Computed values

At the r²SCAN level, NbYRa2O6 (Fm-3m) shows a calculated least direct gap of 3.51 eV and a calculated band gap with spin-orbit coupling of 3.49 eV. At the r2SCAN+rVV10 level, PtAsSe4 (C2/m) shows a mean Bader charge (Pt) of 0.19 e, a mean Bader charge (As) of 0.63 e and a mean Bader charge (Se) of -0.21 e. According to r²SCAN, Pd7AgP2 (I4/mmm) has an interband ε2 (0.5 eV) of 85, an interband ε2 (0.75 eV) of 45, an interband ε2 (1 eV) of 36, an interband ε2 (1.25 eV) of 32, an interband ε2 (1.5 eV) of 19 and an interband ε2 (2 eV) of 15. At the r2SCAN+rVV10 level, C16H24Cl4CuN2 (C2) shows a bulk over shear modulus of 2.48, a longitudinal sound speed of 3.34 km/s, a transverse sound speed of 1.71 km/s, a mean sound speed of 1.92 km/s, a Debye temperature of 262 K and a minimum lattice thermal conductivity of 0.79 W/(m K). According to r2SCAN shifted to the HSE06 gap, TiNa3F8 (Cmcm) has a refractive index at long wavelengths of 1.47, an electronic permittivity of 2.15, a refractive index at 589 nm of 1.49, a birefringence at long wavelengths of 0.134, a birefringence at 589 nm of 0.157 and a Abbe number of 33. At the r²SCAN level, ThCeCa2N4 (P2/m) shows a formation energy of -1.57 eV per atom. At the r²SCAN level, Pt2SrSi2 (P4/nmm) shows an interband ε2 (0.5 eV) of 50, an interband ε2 (0.75 eV) of 50, an interband ε2 (1 eV) of 41, an interband ε2 (1.25 eV) of 29, an interband ε2 (1.5 eV) of 21 and an interband ε2 (2 eV) of 12. At the r²SCAN level, SrHBr (P4/nmm) shows a bulk over shear modulus of 1.64, a longitudinal sound speed of 3.92 km/s, a transverse sound speed of 2.27 km/s, a mean sound speed of 2.52 km/s, a Debye temperature of 269 K and a minimum lattice thermal conductivity of 0.60 W/(m K). At the r²SCAN level, PdZr3Sc3Te2 (P-62m) shows a formation energy of -0.74 eV per atom. At the r2SCAN+rVV10 level, In2Sc3Se6 (C2/m) shows an electrons per atom (filled shells, Sc 3d) of 1.7, an electrons per atom (filled shells, In 5s) of 1.6, a band centre from the Fermi level (filled shells, In 5s) of -3.46 eV, an electrons per atom (filled shells, In 5p) of 1.2, an electrons per atom (filled shells, Se 4p) of 4.7 and a band centre from the Fermi level (filled shells, Se 4p) of -2.99 eV. According to HSE06, HgHfSe2 (R3m) has a calculated band gap of 0.77 eV. According to r²SCAN, ilmenite AgSbO3 (R-3) (remark: elastically unstable) has an elastic constant (C11) of 208 GPa, an elastic constant (C12) of 114 GPa, an elastic constant (C13) of 67.8 GPa, an elastic constant (C33) of 115 GPa, an elastic constant (C44) of -4.8 GPa and an elastic constant (C14) of 3.3 GPa. According to r²SCAN, Zr4Rh7Ge6 (Im-3m) has a volume of 15.9 Å³ per atom. According to r2SCAN+rVV10, HgRb3Ge2Br9 (P-3m1) has a field gradient Vzz (Ge) of -0.23 ×10²¹ V/m², a field gradient's asymmetry (Ge) of 0.00, a quadrupole coupling size (Ge) of 1.10 MHz and a highest NQR line (Ge) of 0.183 MHz. According to r²SCAN, Zn4PtY5 (P4/mmm) (remark: metallic, and in good metals electrons carry most of the heat) has a bulk over shear modulus of 1.88, a longitudinal sound speed of 4.31 km/s, a transverse sound speed of 2.41 km/s, a mean sound speed of 2.68 km/s, a Debye temperature of 283 K and a minimum lattice thermal conductivity of 0.64 W/(m K). According to r²SCAN, AuLaO2 (P63/mmc) has a volume of 19.4 Å³ per atom. According to r2SCAN+U, huntite-type CeSc3B4O12 has a field gradient Vzz (Sc) of -1.73 ×10²¹ V/m², a field gradient's asymmetry (Sc) of 0.09, a quadrupole coupling size (Sc) of 9.21 MHz and a highest NQR line (Sc) of 1.97 MHz. According to r2SCAN+U, cubic perovskite MnSrO3 has an electron effective mass of 0.40 electron masses. At the r2SCAN+rVV10 level, BaLiP (P63/mmc) shows a mean Bader charge (Li) of 0.85 e, a mean Bader charge (Ba) of 1.28 e and a mean Bader charge (P) of -2.13 e. According to r²SCAN, Al3EuCaO7 (P21) has an effective density of valence states at 300 K of 5.1e+20 per cm³, a distance to the next valence band of its spin of 0.00 eV and a distance to the valence top of the other spin of 0.31 eV. At the r²SCAN level, AmOF (R-3m) shows a mean Bader charge (Am) of 2.15 e, a mean Bader charge (O) of -1.33 e and a mean Bader charge (F) of -0.82 e. At the r²SCAN level, Rh3Gd (P63/mmc) shows a formation energy of -0.56 eV per atom. At the r²SCAN level, Ce2N2Se (P-3m1) shows a field gradient Vzz (Ce) of 0.76 ×10²¹ V/m², a field gradient's asymmetry (Ce) of 0.00, a field gradient Vzz (N) of -0.43 ×10²¹ V/m², a field gradient's asymmetry (N) of 0.00, a quadrupole coupling size (N) of 0.213 MHz and a highest NQR line (N) of 0.160 MHz. According to r²SCAN, BaHf(BO3)2 (R-3c) has an energy above hull of 0.0 meV/atom, a cohesive energy of 6.99 eV/atom, a density of 5.53 g/cm³ and a formation energy with spin-orbit coupling of -3.206 eV/atom. At the r²SCAN level, ScY3 (Pmmn) shows an electrons per atom (filled shells, Y 4d) of 2.1, a band centre from the Fermi level (filled shells, Y 4d) of -1.02 eV, an electrons per atom (filled shells, Sc 3d) of 1.6 and a band centre from the Fermi level (filled shells, Sc 3d) of -0.84 eV. According to r²SCAN, C16H15FN2O4 (P-1) has a r2SCAN gap without the coupling of 3.32 eV. According to r2SCAN+rVV10, La2BaP (R3m) has an electrons per atom (filled shells, Ba 5p) of 6.0, a band centre from the Fermi level (filled shells, Ba 5p) of -14.37 eV, an electrons per atom (filled shells, La 5d) of 2.2, a band centre from the Fermi level (filled shells, La 5d) of -1.63 eV, an electrons per atom (filled shells, La 4f) of 0.1 and a band centre from the Fermi level (filled shells, La 4f) of -1.82 eV. According to r²SCAN, Pt7IrRh4 (P-3m1) has a formation energy of 0.01 eV per atom. According to r²SCAN, InAuPr (P-62m) has a colour CIELAB (L*) of 78, a colour CIELAB (a*) of 4, a colour CIELAB (b*) of 0.00 and a colour CIELAB (C*) of 4. At the r2SCAN + SOC level, GaScZn3O6 (R3m) shows a valence spin splitting of 0.00 meV and a conduction spin splitting of 0.00 meV. According to HSE06, C20H32CoN6O12 (P-1) has a calculated least direct gap of 2.84 eV. According to r²SCAN, CaTiOsO6 (C2) has a mean spins with what they induce (Os) of 2 μB.